First-principles data

r2SCAN+rVV10 predicts that the band of the bend of NH bonded to two Si (one mode per cell) at the reacting site before the step N-H* + SiMe3(NMe2) → N-SiMe3* + HNMe2 on amorphous Si3N4 at surface coverages of 4.3 nm⁻² for NH2 and 4.3 nm⁻² for NH (in-plane cell area of 1.2 nm²) (remark: not checked against measurements; one small patch, and a learned potential made the glass) has an IIR per cell (E ⊥ surface) of 1.5 km/mol.
hybrid DFT (HSE06) predicts that a Ga dangling bond back-bonded to three N atoms near the interface of SiO2 on the polar faces of Al0.25Ga0.75N (0.6 Å into the Al0.25Ga0.75N from interface 1, the metal face, (0001), of Al0.25Ga0.75N against SiO2, total charge 0, reaction: Ga• + HF → Ga-F + H) (remark: one path at one site in one model; not checked against measurements) has a reaction energy referenced to isolated reactants, with the products fully separated of 0.65 eV.